At the r2SCAN ΔSCF on r2SCAN+rVV10 geometries level, an F atom (bonded to 3 Ru of the surface) of adsorbed atomic F on clean Ru(0001) surface (coverage 0.99 per nm²) (remark: not checked against measurements) shows a chemical shift of the fluorine 1s binding energy relative to fluorine bonded to hydrogen in HF vapour, corrected by adding the work function of the adsorbate-free surface of -6.11 eV, an initial-state term of ΔEB(F 1s) relative to F attached to H in HF gas, after adding the work function Φ of the adsorbate-free surface of -0.06 eV and an electronic relaxation part of the work-function-corrected fluorine 1s XPS shift vs. F attached to H in HF vapour (Φ of the adsorbate-free surface added) of -6.05 eV. According to HSE06 ΔSCF on r2SCAN+rVV10 geometries, an F atom (bonded to Si of the surface) of reacted XeF2 (split into FXe (on O) and F (on Si)) on dried amorphous SiO2 substrate with exposed, strained silicon sites and 1.4 × 10¹⁴ free OH groups per cm² (coverage 0.69 per nm²) (remark: not checked against measurements; one small patch, and a learned potential made the glass; the surface is metastable, as it has a lower form; other products may be lower) has a ΔEB(F 1s) relative to Xe-bonded F in XeF2 gas of 1.53 eV. According to HSE06 ΔSCF on r2SCAN geometries, F on O's site next to Mg on Hf's site in monoclinic HfO2 (space group P21/c) (charge -1, on the O site with 3 Hf at 2.04 to 2.14 Å, atom: F with 2 Hf at 2.13 to 2.23 Å, 1 Mg at 2.19 Å and 4 O at 2.54 to 2.77 Å, part of the defect) (remark: such values missed their lab check, which had only other elements) has a F 1s binding energy minus that of fluorine substituting for oxygen in charge state +1 of -1.04 eV. According to PBEsol ΔSCF on r2SCAN+rVV10 geometries, an F atom (in F4W; bonded to W; one of 3 alike) of reacted WF6 (split into F4W (on Al and O) and 2 × F (on Al)) on clean α-Al2O3(0001) surface (coverage 0.73 per nm²) (remark: not checked against measurements; other products may be lower; less sure, as electrons probably drifted into a level that the hole pulls down) has a ΔEB(F 1s) relative to W-bonded F in WF6 gas of -2.86 eV. According to PBEsol ΔSCF on r2SCAN geometries, the F–vacancy complex (F_C–v_C) in 4H-silicon carbide (4H polytype, charge -1, on the C site with 4 Si at 1.89 Å, atom: F with 1 Si at 1.62 Å, part of the defect) (remark: such values missed their lab check, which had only other elements) has a F 1s binding energy minus that of fluorine substituting for carbon in charge state +1 of -1.98 eV. According to r2SCAN ΔSCF on r2SCAN+rVV10 geometries, an F atom (in F5Mo; bonded to Mo) of the adsorbed product of the step MoF6 → MoF5* + F* on bare TiN(100) surface (coverage 0.86 per nm²) (remark: not checked against measurements; the program warned about the relaxation's electronic state; may be in another magnetic state; the product may have lower forms; may include a change of magnetic state) has a chemical shift of the fluorine 1s binding energy relative to fluorine bonded to molybdenum in MoF6 vapour, corrected by adding the work function of the adsorbate-free surface of -7.88 eV and an electronic relaxation part of the work-function-corrected fluorine 1s XPS shift vs. F attached to Mo in MoF6 vapour (Φ of the adsorbate-free surface added) of -3.49 eV. At the r2SCAN ΔSCF on r2SCAN+rVV10 geometries level, an F atom (bonded to Hf; one of 2 alike) of intact adsorbed HfF4 on (110) surface of molybdenum with a 2×1 superstructure of oxygen in threefold hollows at half-monolayer coverage (coverage 0.89 per nm²) (remark: not checked against measurements) shows a chemical shift of the fluorine 1s binding energy relative to fluorine bonded to hafnium in HfF4 vapour, corrected by adding the work function of the adsorbate-free surface of -2.60 eV, an initial-state term of ΔEB(F 1s) relative to F attached to Hf in HfF4 gas, after adding the work function Φ of the adsorbate-free surface of -0.81 eV and an electronic relaxation part of the work-function-corrected fluorine 1s XPS shift vs. F attached to Hf in HfF4 vapour (Φ of the adsorbate-free surface added) of -1.79 eV. According to HSE06 ΔSCF on r2SCAN+rVV10 geometries, an F atom (bonded to Ta; F-Ta 1.84 Å) of intact adsorbed TaF5 on (2×1)-reconstructed Si(100) surface with each dimer atom capped by one H (coverage 0.85 per nm²) (remark: not checked against measurements) has a F 1s binding energy shift vs. Ta-bonded F in gaseous TaF5 (F–Ta bond length 1.84 Å) of -2.00 eV.